Calculated properties

Co$_{2}$MoGa [Fm$\bar{3}$m, no. 225]; DFT-r2SCAN; E$_{f}$ -0.08 eV per atom
Mn2RuAs [F-43m]; DFT-r2SCAN; E$_{f}$ -0.13 eV per atom
YHfRh [Imma, no. 74]; DFT-r2SCAN; E$_{f}$ -0.59 eV per atom
ZrFe$_{4}$Ge$_{6}$ [I$\bar{4}$2m, no. 121]; DFT-r2SCAN; E$_{f}$ -0.06 eV per atom
Rb₂TlFeO₄ [No. 82]; r2SCAN+U; E$_{f}$ -1.44 eV per atom
LiSmP$_{4}$O$_{12}$ [C2/c, no. 15]; DFT-r2SCAN; E$_{f}$ -2.67 eV per atom
Sr$_{6}$InGa [I4/mmm, no. 139]; DFT-r2SCAN; E$_{f}$ -0.23 eV per atom
TaMn2FeC [P4/mmm]; DFT-r2SCAN; E$_{f}$ 0.01 eV per atom
Ce$_{2}$Sc$_{2}$Si$_{2}$O [I4/mmm, no. 139]; DFT-r2SCAN; E$_{f}$ -1.52 eV per atom
C$_{10}$H$_{20}$Br$_{2}$GeS$_{4}$ [P2/c, no. 13]; r2SCAN+rVV10; E$_{f}$ -0.16 eV per atom
Ca$_{2}$IrGa$_{2}$ [C2/m, no. 12]; DFT-r2SCAN; E$_{f}$ -0.62 eV per atom
magnesium metagermanate (MgGeO$_{3}$) [Pbca, no. 61]; DFT-r2SCAN; E$_{f}$ -2.35 eV per atom; vs measured: MgGeO3 (phase not stated): formation enthalpy -1208.3 kJ/mol (298 K)
Y2O2Te [P63/mmc]; DFT-r2SCAN; E$_{f}$ -3.17 eV per atom
Hf$_{2}$FeAu [P4/mmm, no. 123]; DFT-r2SCAN; E$_{f}$ -0.34 eV per atom
RbCuZrSe2S [Cmcm]; DFT-r2SCAN; E$_{f}$ -1.39 eV per atom
Sc$_{6}$Hf$_{2}$Zr [P$\bar{6}$m2, no. 187]; DFT-r2SCAN; E$_{f}$ 0.04 eV per atom